Calculated properties

NbSi [Cmmm, #65] was studied in DFT (PBEsol), where its mean density of states in a window of roughly ±0.2 eV centred on EF equals 0.518 states/eV per atom and its mean Fermi speed equals 7.218 10⁵ m/s.
Within DFT (LDA), Hf2TaSe6 [R-3] (+1.6% biaxial strain in the (0001) plane) is found to have a mean density of states in a window of roughly ±0.2 eV centred on EF of 0.463 states/eV per atom.
GaAg3Ca2 [R-3m, #166] was studied in DFT (PBEsol), where its mean density of states in a window of roughly ±0.2 eV centred on EF equals 0.546 states/eV per atom, its G_VRH equals 27.51 GPa, its Young's modulus E in the Hill approximation equals 72.30 GPa, its elastic stiffness coefficient c11 equals 112.3 GPa, its elastic stiffness coefficient c12 equals 48.12 GPa and its elastic stiffness coefficient c13 equals 39.78 GPa.
Within SG4, Zn4Ru2Sc3 [C2/m, #12] is found to have a mean density of states in a window of roughly ±0.2 eV centred on EF of 0.498 states/eV per atom.
Within DFT (PBEsol), Ni2CoTi [P4/mmm, #123] (at the lattice parameters of TiNi2Pd) is found to have a mean density of states in a window of roughly ±0.2 eV centred on EF of 0.921 states/eV per atom, a mean Fermi speed of 1.765 10⁵ m/s, a spin polarisation near the Fermi level of -74.41 %, a G_VRH of 81.58 GPa, a Young's modulus E in the Hill approximation of 202.8 GPa and an elastic stiffness coefficient c11 of 201.7 GPa.
Within hybrid DFT (HSE06), Cu3Ni4 [I4/mmm, #139] ((001) plane strained biaxially by -1.5%) is found to have a mean density of states in a window of roughly ±0.2 eV centred on EF of 0.373 states/eV per atom, a spin polarisation near the Fermi level of -44.93 % and a maximum local spin moment of 0.932 Bohr magnetons.
A15 SnNb3 was studied in DFT (r2SCAN), where its mean density of states in a window of roughly ±0.2 eV centred on EF equals 1.426 states/eV per atom.
Within MVS, Pd3TeS3Se2 [P3m1, #156] is found to have a mean density of states in a window of roughly ±0.2 eV centred on EF of 0.403 states/eV per atom.